Computed values

Task: estimate the r2SCAN result for Cu2TiO5 (C2/c).
Answer: largest atomic magnetic moment 0.91 Bohr magnetons, net magnetization 0.00 T and energy of the lowest non-ferromagnetic order relative to the ferromagnetic state -32 meV per magnetic atom

Task: estimate the r2SCAN result for ErFe4Ge2 (P42/mnm) (no spin).
Answer: mass density 9.45 g/cc and total density of states (TDOS) at E_F 1.657 per eV per atom

Task: estimate the r²SCAN+U result for PbFe4TeO9 (Pmc21).
Answer: mass density 5.70 g/cc

Q: What does r²SCAN+rVV10 give for RuSbTe4 (Pm)?
A: The formation enthalpy is -0.2 eV per atom.

Task: estimate the r2SCAN result for Ni2FeGa (Fm-3m).
Answer: calculated band-gap energy 0.0 eV

Task: estimate the derived from DFT (r²SCAN) result for Rb12GaGe4VS18 (Cm) (start: r²SCAN).
Answer: E_g (r2SCAN starting point of G0W0) 1.68 eV

Task: estimate the r2SCAN result for MgHfVN3 (P21/m).
Answer: formation enthalpy -1.5 eV per atom

Task: estimate the r2SCAN result for Co7Pd (Fm-3m).
Answer: shear modulus 90 GPa and modulus of elasticity in tension 234 GPa

Task: estimate the r²SCAN+rVV10 result for SnIr2O6 (Cmmm).
Answer: formation enthalpy -1.3 eV per atom

Task: estimate the r2SCAN result for the Mn3Pd4In(210) surface (Pmma).
Answer: surface energy per unit area 1.5 J m-2

Task: estimate the r2SCAN result for Ca2TiSe4 (C2/m).
Answer: net magnetization 0.0 μB per atom

Q: What does r2SCAN give for the V2Cr2C3(10-17) surface (R-3m)?
A: The workfunction is 4.3 eV.

Q: What does r²SCANh give for MnGaAlTe3Se (Pmn21)?
A: The largest atomic magnetic moment is 4.40 Bohr magnetons, the net magnetization is 0.00 T and the energy of the lowest non-ferromagnetic order relative to the ferromagnetic state is -42 meV per magnetic atom.

Task: estimate the r²SCAN+rVV10 result for Cu3Ga2Sb3 (P21/c).
Answer: atomic volume 21 Å^3/atom

Task: estimate the r2SCAN result for Ti2Fe2Co2SnGe (P-4m2).
Answer: shear modulus 101 GPa and modulus of elasticity in tension 251 GPa

Q: What does r²SCAN+U give for Li2FeF4 (P4/mmm)?
A: The formation enthalpy is -2.7 eV per atom.

Task: estimate the r²SCAN+rVV10 result for NbCrP3 (P21/m).
Answer: atomic volume 15 Å^3/atom

Q: What does r²SCANh give for K7PbBi2B15O30 (R32)?
A: The calculated band-gap energy is 4.4 eV.

Task: estimate the r²SCAN+U+rVV10 result for FeRhO2(SO4) (P-1).
Answer: atomic volume 11 Å^3/atom

Task: estimate the r2SCAN result for Mo3BN5 (Cm).
Answer: formation enthalpy -0.7 eV per atom

Task: estimate the r2SCAN result for tetragonal Mo2B (I4/mcm).
Answer: shear modulus 157.1 GPa and modulus of elasticity in tension 402 GPa

Task: estimate the r2SCAN result for KCo3Os4O12 (Im-3).
Answer: atomic volume 10 Å^3/atom

Task: estimate the r2SCAN result for the Ti4GeN2(131) surface (Cmcm).
Answer: surface energy per unit area 1.9 J m-2

Task: estimate the r2SCAN result for Mg2Sc2O5 (P2/m).
Answer: atomic volume 11 Å^3/atom

Q: What does r2SCAN give for Ga2B3 (Cmmm)?
A: The calculated band-gap energy is 0.0 eV.

Q: What does r2SCAN give for FePdAl2 (Pm-3m) (remark: the magnetic order is undecided)?
A: The net magnetization is 0.1 μB per atom.

Task: estimate the PET-MAD, harmonic, on a structure that the potential relaxed and DFT didn't result for BiPd2ZrS6 (Pm).
Answer: lowest Γ-point optical phonon frequency from a machine-learned potential (negative if imaginary) 11 cm^-1, highest Γ-point phonon frequency without LO-TO splitting (machine-learning potential) 522 cm^-1, lowest phonon frequency at cell-doubling wavevectors from a machine-learning potential (negative if imaginary) -3 cm^-1 and maximum phonon frequency (machine-learning potential) 527 cm^-1

Task: estimate the r²SCAN+rVV10 result for NbSeO4F (Pmm2).
Answer: net magnetization 0.0 μB per atom

Task: estimate the r2SCAN result for Cs2SrSnI6 (P21/c).
Answer: formation enthalpy -1.5 eV per atom

Task: estimate the r²SCAN+U result for MnTaO4 (I41md).
Answer: incompressibility 196 GPa

Task: estimate the r²SCAN+U result for Fe2O3 (C2/m).
Answer: mass density 4.70 g/cc and energy relative to the most stable decomposition products 103 meV/atom
Measurements on Fe2O3 (hematite, R-3c) find a density of 5.12 g/cm³.

Q: What does r²SCAN+rVV10 give for the SbAsS3(102) surface (Pnma)?
A: The surface energy per unit area is 0.3 J m-2.